First-principles data

r2SCAN+D3(BJ) gives HfTiVTe6 (space group P3m1) a calculated electronic band gap of 0.0 eV.
rVV10 predicts that C₁₀H₁₂P₂O₄ (space group P1̄) has an atomic volume of 10 Å³ per atom.
LDA gives CoNi4Si10 (space group C2/m) (remark: doubtful: it includes the strain energy of another functional's geometry) a heat of formation of -0.4 eV/atom.
r²SCAN predicts that Fe₃MnSi₄ (space group R3) has a magnetic moment of 0.6 μB per atom.